{"compound": "Ba3La2Ge2Se4", "space_group": "R-3m", "method": "r2SCAN+rVV10", "principal plasma energy ratio ħω_p,mid/ħω_p,max": 0.98, "difference in reflectivity between polarization directions at a wavelength of 555 nm [points]": 5}
{"compound": "SbTe", "space_group": "Fm-3m", "method": "r2SCAN+rVV10", "principal plasma energy ratio ħω_p,mid/ħω_p,max": 1, "solar absorption efficiency of a flat surface [%]": 7, "LSPR quality factor −ε′/ε″ (λ = 350 nm)": 3.95, "spectral reflectance at 350 nm [%]": 86, "difference in reflectivity between polarization directions at a wavelength of 350 nm [points]": 0}
{"compound": "Ca2P", "space_group": "R-3m", "method": "DFT-r2SCAN", "principal plasma energy ratio ħω_p,mid/ħω_p,max": 1, "solar absorption efficiency of a flat surface [%]": 76, "daylight transmittance at a film thickness of 200 nm [%]": 5, "LSPR quality factor −ε′/ε″ (λ = 555 nm)": 0.00, "spectral reflectance at 555 nm [%]": 20, "difference in reflectivity between polarization directions at a wavelength of 555 nm [points]": 11}
{"compound": "CoCu7Ga8Al8", "space_group": "F-43m", "method": "DFT-r2SCAN", "principal plasma energy ratio ħω_p,mid/ħω_p,max": 1, "solar absorption efficiency of a flat surface [%]": 28, "daylight transmittance at a film thickness of 10 nm [%]": 31, "LSPR quality factor −ε′/ε″ (λ = 633 nm)": 0.46, "spectral reflectance at 633 nm [%]": 57, "difference in reflectivity between polarization directions at a wavelength of 633 nm [points]": 0}
{"compound": "Ti13Co2", "space_group": "P-1", "method": "DFT-r2SCAN", "principal plasma energy ratio ħω_p,mid/ħω_p,max": 0.91, "solar absorption efficiency of a flat surface [%]": 39, "daylight transmittance at a film thickness of 200 nm [%]": 0.00, "LSPR quality factor −ε′/ε″ (λ = 555 nm)": 0.07, "spectral reflectance at 555 nm [%]": 57, "difference in reflectivity between polarization directions at a wavelength of 555 nm [points]": 5}
{"compound": "La2C2N", "space_group": "I41/amd", "method": "DFT-r2SCAN", "principal plasma energy ratio ħω_p,mid/ħω_p,max": 1, "solar absorption efficiency of a flat surface [%]": 60, "daylight transmittance at a film thickness of 200 nm [%]": 1, "LSPR quality factor −ε′/ε″ (λ = 555 nm)": 0.00, "spectral reflectance at 555 nm [%]": 26, "difference in reflectivity between polarization directions at a wavelength of 555 nm [points]": 18}
{"compound": "Ta3N4", "space_group": "I4/mmm", "method": "r2SCAN+rVV10", "principal plasma energy ratio ħω_p,mid/ħω_p,max": 1, "solar absorption efficiency of a flat surface [%]": 31, "daylight transmittance at a film thickness of 10 nm [%]": 35, "LSPR quality factor −ε′/ε″ (λ = 633 nm)": 0.52, "spectral reflectance at 633 nm [%]": 76, "difference in reflectivity between polarization directions at a wavelength of 633 nm [points]": 9}
{"compound": "LaPt", "space_group": "Cmcm", "method": "DFT-r2SCAN", "principal plasma energy ratio ħω_p,mid/ħω_p,max": 0.86, "solar absorption efficiency of a flat surface [%]": 47, "daylight transmittance at a film thickness of 10 nm [%]": 32, "LSPR quality factor −ε′/ε″ (λ = 633 nm)": 0.00, "spectral reflectance at 633 nm [%]": 40, "difference in reflectivity between polarization directions at a wavelength of 633 nm [points]": 5}
{"compound": "Ba2C6N", "space_group": "P-3m1", "method": "DFT-r2SCAN", "principal plasma energy ratio ħω_p,mid/ħω_p,max": 1, "solar absorption efficiency of a flat surface [%]": 63, "daylight transmittance at a film thickness of 200 nm [%]": 4, "LSPR quality factor −ε′/ε″ (λ = 555 nm)": 0.00, "spectral reflectance at 555 nm [%]": 12, "difference in reflectivity between polarization directions at a wavelength of 555 nm [points]": 1}
{"compound": "RhTe", "space_group": "P4/nmm", "method": "DFT-r2SCAN", "principal plasma energy ratio ħω_p,mid/ħω_p,max": 1, "solar absorption efficiency of a flat surface [%]": 47, "LSPR quality factor −ε′/ε″ (λ = 1064 nm)": 0.00, "spectral reflectance at 1064 nm [%]": 55, "difference in reflectivity between polarization directions at a wavelength of 1064 nm [points]": 4}
{"compound": "Mg7Ga3", "space_group": "P63mc", "method": "DFT-r2SCAN", "principal plasma energy ratio ħω_p,mid/ħω_p,max": 0.83, "solar absorption efficiency of a flat surface [%]": 22, "daylight transmittance at a film thickness of 10 nm [%]": 14, "LSPR quality factor −ε′/ε″ (λ = 300 nm)": 2.57, "spectral reflectance at 300 nm [%]": 80, "difference in reflectivity between polarization directions at a wavelength of 300 nm [points]": 7}
{"compound": "TiCd2Sb", "space_group": "P4/nmm", "method": "DFT-r2SCAN", "principal plasma energy ratio ħω_p,mid/ħω_p,max": 1, "solar absorption efficiency of a flat surface [%]": 44, "daylight transmittance at a film thickness of 10 nm [%]": 21, "LSPR quality factor −ε′/ε″ (λ = 555 nm)": 0.00, "spectral reflectance at 555 nm [%]": 50, "difference in reflectivity between polarization directions at a wavelength of 555 nm [points]": 4}